[r2SCAN] amorphous InGaO_x (In/Ga = 3/1), O atom (bonded to 3 In and 1 Ga at 2.17 to 2.30 Å), quenched, defect-free, sample ID 7 (remark: such values missed their lab check; a learned potential made the glass): oxygen-17 quadrupolar coupling C_Q = 4.10 MHz, η (EFG) = 0.40
[HSE06 on r²SCAN geometries] amorphous In-Ga-Zn oxide (In:Ga:Zn = 2:3:1), O atom (bonded to 3 In and 1 Zn; 2.61 Å from the defect) at an O vacancy holding one H (charge +1; as H on metal; the missing O was bonded to 3 In and 1 Ga; nearest metals In at 2.3 Å, In at 2.4 Å, Ga at 2.4 Å, In at 2.5 Å and Ga at 2.8 Å) (remark: such values missed their lab check; a learned potential made the glass): oxygen-17 quadrupolar coupling C_Q = -3.50 MHz
[r2SCAN] amorphous In-Zn oxide (In:Zn = 5:1), O atom (bonded to 4 In; 3.48 Å from the defect) at interstitial H (charge -1; as H on metal; nearest metals In at 1.8 Å, In at 2.3 Å, In at 2.4 Å, In at 3.6 Å and In at 3.7 Å) (remark: such values missed their lab check; a learned potential made the glass; usually not the lowest form at this charge; includes a lasting rearrangement of the glass): oxygen-17 quadrupolar coupling C_Q = 1.96 MHz, η (EFG) = 0.77
[r2SCAN] amorphous In-Zn oxide (In:Zn = 1:5), O atom (bonded to 4 Zn; 3.91 Å from the defect) at interstitial H (charge +1; as a hydroxyl; nearest metals Zn at 2.2 Å, Zn at 2.4 Å, Zn at 2.4 Å, Zn at 2.7 Å and In at 2.7 Å) (remark: such values missed their lab check; a learned potential made the glass; includes a lasting rearrangement of the glass): oxygen-17 quadrupolar coupling C_Q = 2.83 MHz, η (EFG) = 0.54
[r2SCAN] amorphous Ga-Zn oxide (Ga:Zn = 1:1), O atom (bonded to 2 Ga and 1 Zn at 1.82 to 1.94 Å) (the lower in coupling of 2 such), defect-free, quenched sample 7 (remark: such values missed their lab check; a learned potential made the glass): oxygen-17 quadrupolar coupling C_Q = 4.07 MHz, η (EFG) = 0.49
[HSE06 on r²SCAN geometries] low-density a-InGaZnO₄ (ρ = 5.24 g/cm³), O atom (bonded to 1 In, 1 Ga and 1 Zn; 2.97 Å from the defect) at an O vacancy holding two H (charge 0; as two H on metals; the missing O was bonded to 1 In, 1 Ga and 1 Zn; nearest metals Ga at 1.7 Å, Zn at 2.0 Å, In at 2.6 Å, Zn at 3.0 Å and In at 3.6 Å) (remark: such values missed their lab check; a learned potential made the glass; includes a lasting rearrangement of the glass): oxygen-17 quadrupolar coupling C_Q = 4.87 MHz
[r2SCAN] a-InGaZnO (In:Ga:Zn = 3:2:1), O atom (bonded to 2 In and 1 Ga; 3.87 Å from the defect) at interstitial H (charge +1; as a hydroxyl; nearest metals In at 2.6 Å, In at 2.6 Å, Ga at 2.6 Å, Ga at 2.7 Å and In at 3.0 Å) (remark: such values missed their lab check; a learned potential made the glass): oxygen-17 quadrupolar coupling C_Q = 5.28 MHz, η (EFG) = 0.82
[HSE06 on r²SCAN geometries] Ga₂O₃ (amorphous), O atom (bonded to 3 Ga at 1.84 to 1.98 Å) (the higher in coupling of 2 such), quenched, defect-free, sample ID 5 (remark: such values missed their lab check; a learned potential made the glass): oxygen-17 quadrupolar coupling C_Q = 6.96 MHz
[r2SCAN] amorphous Ga-Zn oxide (Ga:Zn = 5:1), O atom (bonded to 3 Ga; 2.78 Å from the defect) at an O vacancy holding one H (charge +1; as H on metal; the missing O was bonded to 2 Ga and 1 Zn; nearest metals Ga at 2.0 Å, Ga at 2.0 Å, Zn at 2.6 Å, Ga at 3.1 Å and Ga at 3.3 Å) (remark: such values missed their lab check; a learned potential made the glass): oxygen-17 quadrupolar coupling C_Q = 4.99 MHz, η (EFG) = 0.88
[HSE06 on r²SCAN geometries] a-InGaZnO (In:Ga:Zn = 3:1:2), O atom (bonded to 1 In, 1 Ga and 2 Zn; 3.67 Å from the defect) at interstitial H (charge -1; as a hydroxyl; nearest metals Zn at 2.4 Å, Zn at 2.5 Å, Ga at 2.9 Å, Ga at 3.2 Å and In at 3.3 Å) (remark: such values missed their lab check; a learned potential made the glass; it may ionize in a larger cell; metals trap two of the electrons, and in HSE06 such forms are almost never as stable as charge +1; includes a lasting rearrangement of the glass; the sign means little, as η is near 1): oxygen-17 quadrupolar coupling C_Q = 3.26 MHz
[r2SCAN] a-InGaZnO (In:Ga:Zn = 1:2:1), O atom (bonded to 1 In and 2 Ga; 2.71 Å from the defect) at interstitial H (charge +1; as a hydroxyl; nearest metals Ga at 2.3 Å, Ga at 2.6 Å, In at 2.7 Å, Ga at 2.8 Å and In at 3.0 Å) (remark: such values missed their lab check; a learned potential made the glass): oxygen-17 quadrupolar coupling C_Q = 5.11 MHz, η (EFG) = 0.43
[r2SCAN] a-InGaZnO (In:Ga:Zn = 2:1:2), O atom (bonded to 1 In, 1 Ga and 1 Zn; 3.68 Å from the defect) at interstitial H (charge +1; as a hydroxyl; nearest metals Zn at 2.5 Å, In at 2.7 Å, Zn at 2.7 Å, In at 2.8 Å and In at 3.5 Å) (remark: such values missed their lab check; a learned potential made the glass; includes a lasting rearrangement of the glass): oxygen-17 quadrupolar coupling C_Q = 4.57 MHz, η (EFG) = 0.78
[r2SCAN] amorphous InGaO_x (In/Ga = 1/2), O atom (bonded to 1 In and 2 Ga; 3.28 Å from the defect) at an O vacancy holding one H (charge -1; as H on metal; the missing O was bonded to 1 In and 2 Ga; nearest metals Ga at 1.7 Å, Ga at 1.9 Å, In at 2.2 Å, In at 3.2 Å and Ga at 3.5 Å) (remark: such values missed their lab check; a learned potential made the glass; the structure isn't a minimum in HSE06; metals trap two of the electrons, and in HSE06 such forms are almost never as stable as charge +1; the sign means little, as η is near 1): oxygen-17 quadrupolar coupling C_Q = 3.99 MHz, η (EFG) = 0.94
[HSE06 on r²SCAN geometries] amorphous In-Ga-Zn oxide (In:Ga:Zn = 5:1:3), O atom (bonded to 1 In, 1 Ga and 2 Zn; 2.59 Å from the defect) at an O vacancy with one H 3.8 Å away (charge -1; as H on metal; the missing O was bonded to 1 Ga and 2 Zn; the metals nearest to the vacant site are In at 1.6 Å, In at 1.8 Å, Zn at 1.9 Å, Zn at 3.5 Å and In at 3.6 Å) (remark: such values missed their lab check; a learned potential made the glass; it may ionize in a larger cell; metals trap two of the electrons, and in HSE06 such forms are almost never as stable as charge +1): oxygen-17 quadrupolar coupling C_Q = -2.00 MHz
[r2SCAN] amorphous In-Ga-Zn oxide (In:Ga:Zn = 1:1:4), O atom (bonded to 1 In and 2 Zn; 3.64 Å from the defect) at an O vacancy with one H 3.6 Å away (charge -1; as H on metal; the missing O was bonded to 2 In and 2 Zn; the metals nearest to the vacant site are In at 1.8 Å, In at 2.1 Å, Zn at 2.3 Å, Zn at 2.4 Å and In at 3.5 Å) (remark: such values missed their lab check; a learned potential made the glass; it may ionize in a larger cell; metals trap two of the electrons, and in HSE06 such forms are almost never as stable as charge +1): oxygen-17 quadrupolar coupling C_Q = 4.35 MHz, η (EFG) = 0.53
[HSE06 on r²SCAN geometries] amorphous InGaO_x (In/Ga = 1/1), O atom (bonded to 2 In and 2 Ga; 2.97 Å from the defect) at interstitial H (charge +1; as a hydroxyl; nearest metals Ga at 2.4 Å, Ga at 2.5 Å, In at 2.6 Å, In at 2.6 Å and In at 2.7 Å) (remark: such values missed their lab check; a learned potential made the glass): oxygen-17 quadrupolar coupling C_Q = -2.45 MHz
[r2SCAN] amorphous In-Ga-Zn oxide (In:Ga:Zn = 3:1:1), O atom (bonded to 4 In; 2.91 Å from the defect) at an O vacancy with one H 3.9 Å away (charge +1; as H on metal; the missing O was bonded to 1 In and 3 Zn; the metals nearest to the vacant site are Zn at 2.0 Å, Zn at 2.1 Å, Zn at 2.4 Å, In at 2.5 Å and In at 3.0 Å) (remark: such values missed their lab check; a learned potential made the glass): oxygen-17 quadrupolar coupling C_Q = 3.26 MHz, η (EFG) = 0.86
[r2SCAN] amorphous GaZnO_x (Ga/Zn = 2/1), O atom (bonded to 2 Ga and 1 Zn; 2.19 Å from the defect) at an O vacancy with one H 3.0 Å away (charge -1; as H on metal; the missing O was bonded to 2 Ga and 2 Zn; the metals nearest to the vacant site are Ga at 1.1 Å, Ga at 1.7 Å, Zn at 2.5 Å, Ga at 3.2 Å and Zn at 3.4 Å) (remark: such values missed their lab check; a learned potential made the glass; metals trap two of the electrons; includes a lasting rearrangement of the glass): oxygen-17 quadrupolar coupling C_Q = 4.96 MHz, η (EFG) = 0.28
[HSE06 on r²SCAN geometries] a-InGaZnO (In:Ga:Zn = 4:1:1), O atom (bonded to 1 In and 2 Ga; 2.74 Å from the defect) at interstitial H (charge +1; as a hydroxyl; nearest metals Ga at 2.6 Å, In at 2.6 Å, In at 2.8 Å, In at 3.0 Å and In at 3.3 Å) (remark: such values missed their lab check; a learned potential made the glass; the structure isn't a minimum in HSE06; includes a lasting rearrangement of the glass): oxygen-17 quadrupolar coupling C_Q = 7.01 MHz
[r2SCAN] amorphous InGaO_x (In/Ga = 1/5), O atom (bonded to 1 In and 2 Ga; 2.90 Å from the defect) at an O vacancy (charge +2; the missing O was bonded to 3 Ga; nearest metals Ga at 1.7 Å, Ga at 2.1 Å, Ga at 2.2 Å, Ga at 2.5 Å and Ga at 3.3 Å) (remark: such values missed their lab check; a learned potential made the glass): oxygen-17 quadrupolar coupling C_Q = 5.57 MHz, η (EFG) = 0.77
[HSE06 on r²SCAN geometries] amorphous In-Ga-Zn oxide (In:Ga:Zn = 5:1:6), O atom (bonded to 2 In and 2 Zn; 3.48 Å from the defect) at an O vacancy holding one H (charge -1; as H on metal; the missing O was bonded to 2 In and 2 Zn; nearest metals Zn at 1.8 Å, In at 1.9 Å, In at 1.9 Å, Zn at 2.5 Å and Zn at 3.1 Å) (remark: such values missed their lab check; a learned potential made the glass; the structure isn't a minimum in HSE06; metals trap two of the electrons, and in HSE06 such forms are almost never as stable as charge +1): oxygen-17 quadrupolar coupling C_Q = 3.09 MHz
[HSE06 on r²SCAN geometries] a-InGaZnO (In:Ga:Zn = 2:1:3), O atom (bonded to 3 In and 1 Ga; 3.82 Å from the defect) at interstitial H (charge -1; as H on metal; nearest metals In at 1.8 Å, Ga at 1.9 Å, Zn at 2.5 Å, Zn at 3.2 Å and In at 3.3 Å) (remark: such values missed their lab check; a learned potential made the glass; usually not the lowest form at this charge; includes a lasting rearrangement of the glass): oxygen-17 quadrupolar coupling C_Q = 2.68 MHz
[LAK on r²SCAN geometries] a-InGaZnO (In:Ga:Zn = 1:4:1), O atom (bonded to 2 Ga and 1 Zn; 3.80 Å from the defect) at interstitial H (charge +1; as a hydroxyl; nearest metals Zn at 2.5 Å, Ga at 2.6 Å, In at 2.6 Å, Ga at 2.8 Å and Ga at 2.8 Å) (remark: such values missed their lab check; a learned potential made the glass; includes a lasting rearrangement of the glass): oxygen-17 quadrupolar coupling C_Q = 4.95 MHz
[HSE06 on r²SCAN geometries] a-InGaZnO (In:Ga:Zn = 1:3:6), O atom (bonded to 4 Zn; 3.32 Å from the defect) at interstitial H (charge -1; as H on metal; nearest metals Zn at 1.6 Å, Zn at 1.8 Å, Ga at 2.5 Å, Zn at 3.1 Å and In at 3.2 Å) (remark: such values missed their lab check; a learned potential made the glass; usually not the lowest form at this charge): oxygen-17 quadrupolar coupling C_Q = 2.71 MHz
[LAK on r²SCAN geometries] amorphous Ga-Zn oxide (Ga:Zn = 1:5), O atom (bonded to 1 Ga and 3 Zn; 3.10 Å from the defect) at interstitial H (charge -1; as H on metal; nearest metals Zn at 1.7 Å, Zn at 1.7 Å, Ga at 2.9 Å, Zn at 3.2 Å and Zn at 3.2 Å) (remark: such values missed their lab check; a learned potential made the glass; usually not the lowest form at this charge): oxygen-17 quadrupolar coupling C_Q = 0.86 MHz
[HSE06 on r²SCAN geometries] a-InGaZnO (In:Ga:Zn = 1:1:2), O atom (bonded to 3 In and 1 Zn; 2.63 Å from the defect) at an O vacancy holding two H (charge 0; as two H on metals; the missing O was bonded to 1 In, 1 Ga and 2 Zn; nearest metals In at 2.1 Å, Zn at 2.1 Å, Zn at 2.1 Å, Ga at 2.5 Å and Zn at 3.4 Å) (remark: such values missed their lab check; a learned potential made the glass): oxygen-17 quadrupolar coupling C_Q = 1.58 MHz
[HSE06 on r²SCAN geometries] amorphous GaZnO_x (Ga/Zn = 1/2), O atom (bonded to 4 Zn; 3.39 Å from the defect) at an O vacancy (charge 0; the missing O was bonded to 1 Ga and 2 Zn; nearest metals Zn at 1.6 Å, Zn at 1.6 Å, Ga at 1.6 Å, Zn at 3.3 Å and Zn at 3.4 Å) (remark: such values missed their lab check; a learned potential made the glass): oxygen-17 quadrupolar coupling C_Q = 1.66 MHz
[LAK on r²SCAN geometries] amorphous InZnO_x (In/Zn = 1/2), O atom (bonded to 2 In and 2 Zn; 3.58 Å from the defect) at an O vacancy holding two H (charge +2; as one H on metal and a hydroxyl; the missing O was bonded to 1 In and 3 Zn; nearest metals Zn at 1.9 Å, Zn at 2.0 Å, In at 2.2 Å, Zn at 2.2 Å and Zn at 2.8 Å) (remark: such values missed their lab check; a learned potential made the glass): oxygen-17 quadrupolar coupling C_Q = -2.80 MHz
[HSE06 on r²SCAN geometries] a-InGaZnO (In:Ga:Zn = 10:1:1), O atom (bonded to 4 In at 2.11 to 2.42 Å), quenched, defect-free, sample ID 6 (remark: such values missed their lab check; a learned potential made the glass): oxygen-17 quadrupolar coupling C_Q = -2.49 MHz
[HSE06 on r²SCAN geometries] amorphous In-Zn oxide (In:Zn = 1:3), O atom (bonded to 4 Zn; 3.77 Å from the defect) at interstitial H (charge +1; as a hydroxyl; nearest metals Zn at 2.4 Å, Zn at 2.4 Å, Zn at 2.6 Å, Zn at 2.6 Å and In at 2.6 Å) (remark: such values missed their lab check; a learned potential made the glass): oxygen-17 quadrupolar coupling C_Q = -1.51 MHz
[HSE06 on r²SCAN geometries] amorphous InZnO_x (In/Zn = 2/1), O atom (bonded to 2 In and 1 Zn; 3.42 Å from the defect) at interstitial H (charge -1; as a hydroxyl; nearest metals Zn at 2.2 Å, In at 2.3 Å, In at 2.4 Å, In at 2.6 Å and Zn at 2.7 Å) (remark: such values missed their lab check; a learned potential made the glass; it may ionize in a larger cell; metals trap two of the electrons, and in HSE06 such forms are almost never as stable as charge +1; includes a lasting rearrangement of the glass): oxygen-17 quadrupolar coupling C_Q = 4.52 MHz
[HSE06 on r²SCAN geometries] amorphous In-Ga oxide (In:Ga = 2:1), O atom (bonded to 4 In at 2.12 to 2.26 Å), defect-free, quenched sample 7 (remark: such values missed their lab check; a learned potential made the glass): oxygen-17 quadrupolar coupling C_Q = 4.83 MHz